Calculated properties

Calculations on a neutral silver antisite on the selenium site in AgGaSe₂ (silver gallium diselenide) (space group P4̄m2) (32-atom cell, from the pure elements) with r²SCAN yield a formation energy of 2.76 eV.
With optPBE-vdW, we obtain for a neutral vacancy on the nitrogen sublattice (site 1 of 2) in Nb₈CN₃ (space group P3̄m1) (48-atom cell) a density of states within about 0.4 eV of the Fermi level of 0.531 states/eV per atom.